DFT results

formula & system & theory & remark & result \\
\hline
β-Si$_3$N$_4$(0001) with OH and NH coverages of 6.0 and 6.0 nm⁻² & etch step (*N)2(*NH)SiF + HF(g) → (*N)(*NH)SiF2 + *NH (HF breaking the Si-N back bond (to *N), with a neighbouring group of the surface as the proton's relay), 1.50 nm² cell & r²SCAN+rVV10 & one edge is a state of the slab's back; the surface is metastable, as it has a lower form & vacuum-aligned HOMO level of the starting slab -6.57 eV; energy of the lowest unoccupied state of the initial slab, referenced to vacuum -1.95 eV \\
hydroxylated α-cristobalite SiO$_2$(101) (single silanols, 4.9 OH/nm²) & reaction Al-O-H* + GaMe3 → Al-O-GaMe2* + CH4 (next cycle's ligand exchange; following O-H* + AlMe3 → O-AlMe2* + CH4 and then O-AlMe2* + H2O → O-AlMe(OH)* + CH4 and then O-AlMe(OH)* + H2O → O-Al(OH)2* + CH4; the grafted Al is bonded to one O and one OH of the surface), 1.63 nm² cell & r²SCAN+rVV10 & the reference surface relaxed to a lower form; the starting fragment isn't quite the equation's & vacuum-referenced highest occupied level of the unreacted slab -7.58 eV; E$_{LUMO}$ of the slab vs. vacuum (before the step) -1.37 eV; change in the supercell dipole moment along the outward surface normal from the pre-reaction surface to the TS 0.14 e Å \\
hydrogen-covered GaP(001)-(2×2) surface & reaction Zn(C2H5)2(g) + H* → ZnC2H5* + C2H6(g) (exchange with a surface group; the molecule's C atom bonds to the surface group's H atom, and the rest of the molecule stays on the surface) at a surface P atom, one H on each dimer, 1.18 nm² cell & r²SCAN+rVV10 & its k-points omit Γ, so the gap may be too wide & vacuum-referenced highest occupied level of the unreacted slab -5.05 eV; E$_{LUMO}$ of the slab vs. vacuum (before the step) -3.16 eV; energy of the slab's highest occupied state with respect to vacuum after reaction and desorption of any gaseous byproduct -4.83 eV \\
Ge(111), with one H on each top Ge atom & etch step (*Ge)2GeBr2 + HBr(g) → (*Ge)GeBr3 + *GeH (HBr breaking the Ge-Ge back bond; once the site has reacted with 1 HBr), 1.25 nm² cell & r²SCAN+rVV10 & its k-points omit Γ, so the gap may be too wide & vacuum-aligned HOMO level of the starting slab -5.21 eV; energy of the lowest unoccupied state of the initial slab, referenced to vacuum -3.79 eV \\
bare surface of noncrystalline InGaZnO$_4$ & etch step *GaCl + *O + HCl(g) → *GaCl-Cl + *O-H (HCl splitting its H-Cl bond; once the site has reacted with 1 HCl), at a site with one Ga that starts bonded to O at 1.82, O at 1.85, O at 1.87 and Cl at 2.14 Å, 1.16 nm² cell & r²SCAN+rVV10 & one patch of a glass that a learned potential made & vacuum-aligned HOMO level of the starting slab -7.44 eV; energy of the lowest unoccupied state of the initial slab, referenced to vacuum -5.62 eV \\
F-terminated Si(100)-(2×1) (one F per dimer atom) & etch step (*Si)2CF2 → the surface without it + CF2(g) (CF2 leaving; once the site has reacted with 1 F2; C in place of the reacting Si atom), 1.18 nm² cell & r²SCAN+rVV10 & its k-points omit Γ, so the gap may be too wide & vacuum-aligned HOMO level of the starting slab -6.80 eV; energy of the lowest unoccupied state of the initial slab, referenced to vacuum -5.35 eV; E$_{HOMO}$ − E$_{vac}$ of the slab (after the step, any gaseous product desorbed) -6.70 eV; slab LUMO energy vs. vacuum after reaction, with any gas-phase product removed -5.78 eV \\
bare (-111)-oriented monoclinic ZrO$_2$ surface & etch step SF4(g) → F (on 1 Zr) + SF3 (on 1 O and 2 Zr) (SF4 breaking its S-F bond), 1.33 nm² cell & r²SCAN+rVV10 & - & vacuum-aligned HOMO level of the starting slab -6.88 eV; energy of the lowest unoccupied state of the initial slab, referenced to vacuum -2.72 eV; out-of-plane dipole change per cell with the reaction products still adsorbed (relative to the surface before reaction, positive outwards) -0.16 e Å \\
amorphous Si2N2O with 1.7 NH2, 3.4 OH and 3.4 NH per nm² & etch step (*NH)(*O)SiF2 + HF(g) + NH3(g) → (*NH)SiF3 + *OH + NH3(g) (HF breaking the Si-O back bond, with NH3 as the proton's relay; once the site has reacted with 1 HF), at the Si that starts bonded to F at 1.58, F at 1.60, O at 1.62 and N at 1.68 Å, whose 1.62 Å bond breaks, 1.18 nm² cell & r²SCAN+rVV10 & one patch of a glass that a learned potential made; one site of one small amorphous model; the surface is metastable, as it has a lower form & vacuum-aligned HOMO level of the starting slab -5.51 eV; energy of the lowest unoccupied state of the initial slab, referenced to vacuum -1.11 eV \\
OH-covered a-Ta$_2$O$_5$ with 4.7 OH sites per nm² & reaction O-H* + Hf(NEtMe)4 → O-Hf(NEtMe)3* + HNEtMe (first ligand exchange), 1.27 nm² cell & r²SCAN+rVV10 & one patch of a glass that a learned potential made & vacuum-referenced highest occupied level of the unreacted slab -6.64 eV; E$_{LUMO}$ of the slab vs. vacuum (before the step) -2.91 eV; energy of the slab's highest occupied state with respect to vacuum after reaction and desorption of any gaseous byproduct -4.69 eV; energy of the slab's lowest unoccupied state relative to the vacuum level after reaction and removal of any gas-phase product -3.29 eV \\
α-Al$_2$O$_3$(0001) bearing 15.3 bridging OH per nm² (hydroxylated) & reaction O-H* + O-B(OH)2* → (O)2B(OH)* + H2O (condensation; following O-H* + BCl3 → O-BCl2* + HCl and then O-BCl2* + H2O → O-BCl(OH)* + HCl and then O-BCl(OH)* + H2O → O-B(OH)2* + HCl; the grafted B is bonded to one O of the surface), 1.37 nm² cell & r²SCAN+rVV10 & - & energy of the slab's highest occupied state with respect to vacuum after reaction and desorption of any gaseous byproduct -6.01 eV; energy of the slab's lowest unoccupied state relative to the vacuum level after reaction and removal of any gas-phase product -0.76 eV; outward dipole moment change Δμ per cell after the reaction step, relative to the surface before it, excluding any gas-phase product -0.17 e Å \\
Si0.5Ge0.5(100)-(2×1), with one F on each dimer atom & etch step (*Ge)(*GeF)(*Si)SiF + F2(g) → (*GeF)(*Si)SiF2 + *GeF (F2 breaking the Si-Ge back bond), at the Si that starts bonded to F at 1.59, Si at 2.35, Ge at 2.39 and Ge at 2.47 Å, whose 2.39 Å bond breaks, 1.22 nm² cell & r²SCAN+rVV10 & its k-points omit Γ, so the gap may be too wide; one random arrangement of the alloy & vacuum-aligned HOMO level of the starting slab -7.05 eV; energy of the lowest unoccupied state of the initial slab, referenced to vacuum -5.64 eV; E$_{HOMO}$ − E$_{vac}$ of the slab (after the step, any gaseous product desorbed) -7.17 eV; slab LUMO energy vs. vacuum after reaction, with any gas-phase product removed -5.53 eV \\
hydroxylated monoclinic HfO2(001), with 7.6 bridging OH per nm² & reaction O-Zr(NMe2)3* + H2O → O-Zr(NMe2)2(OH)* + HNMe2 (co-reactant's ligand exchange; following O-H* + Zr(NMe2)4 → O-Zr(NMe2)3* + HNMe2; the grafted Zr is bonded to two O and one OH of the surface), 1.06 nm² cell & r²SCAN+rVV10 & - & vacuum-referenced highest occupied level of the unreacted slab -4.88 eV; E$_{LUMO}$ of the slab vs. vacuum (before the step) -1.81 eV; change in the supercell dipole moment along the outward surface normal from the pre-reaction surface to the TS 0.24 e Å \\